First-principles data

B2 TiCo (Pm-3m)
functional: r2SCAN+rVV10
spin moment per Ti atom: 0.26 μB
spin moment per Co atom: 1.39 μB

tetratitanium heptoxide (P-1)
functional: BEEF-vdW
spin moment per Ti atom: 0.38 μB

β-Ti3Au
functional: revPBE
spin moment per Ti atom: 0.00 μB

perovskite YTiO3
functional: r2SCANh
spin moment per Ti atom: 0.67 μB
experimental value: ordered moment = 0.77 μB (powder, for Ti, low temperature, neutron diffraction)

TiOCl (Pmmn)
functional: DFT (PBE)
spin moment per Ti atom: 0.00 μB

spinel LiTi2O4
functional: r2SCAN0
spin moment per Ti atom: 0.66 μB

gamma titanium aluminide
functional: DFT-LDA
spin moment per Ti atom: 0.00 μB

half-Heusler TiNiSb
functional: AM05
spin moment per Ti atom: 0.00 μB

Ti4Ni2O (Fd-3m)
functional: B3LYP
spin moment per Ti atom: 0.56 μB
spin moment per Ni atom: 0.51 μB

B2 TiFe
functional: PBE+D3
spin moment per Ti atom: 0.00 μB
spin moment per Fe atom: 0.00 μB

titanium oxybromide (Pmmn)
functional: RPBE
remark: it relaxed far from the starting structure
spin moment per Ti atom: 0.07 μB

Ti2Ga (P63/mmc)
functional: DFT (PBEsol)
spin moment per Ti atom: 0.00 μB

B19 TiPd (Pmma)
functional: r2SCAN+D3
spin moment per Ti atom: 0.67 μB

corundum-type titanium(III) oxide
functional: BLYP
spin moment per Ti atom: 0.00 μB